Simulation summary

La₄GeAsS₂ (P2/m, #10)
functional: r2SCAN+rVV10
CIELAB lightness: 59
colour parameter a*: 2
b*: -4
C* (CIELAB color): 4

LaNiB₄ (I4/mmm, #139)
functional: r2SCAN
CIELAB lightness: 71
colour parameter a*: 4
b*: 2
C* (CIELAB color): 4

ThIrSi₃ (I4mm, #107)
functional: r2SCAN
CIELAB lightness: 77
colour parameter a*: -1
b*: 2
C* (CIELAB color): 2

Ti₅TaSn₂ (P-4m2, #115)
functional: r2SCAN
CIELAB lightness: 78
colour parameter a*: 1
b*: 3
C* (CIELAB color): 3